Computed values

titanium mononitride (TiN) in Fm3̄m, ordered substitutional alloy with O occupying 1/8 of the N sites, neutral Ti8N7O cell of symmetry Fm-3m
functional: PBEsol
mean lattice constant a (of the host's cell): 4.212 Å

ruthenium metal (Ru) in P6₃/mmc, ordered substitutional alloy with Si occupying 1/16 of the Ru sites, neutral Ru15Si cell of symmetry P-6m2
functional: r2SCAN
mean lattice constant a (of the host's cell): 2.701 Å
mean lattice constant c (of the host's cell): 4.251 Å

molybdenum (Mo) in Im3̄m, ordered substitutional alloy with Pd occupying 1/16 of the Mo sites, neutral Mo15Pd cell of symmetry Pm-3m
functional: PBEsol
mean lattice constant a (of the host's cell): 3.129 Å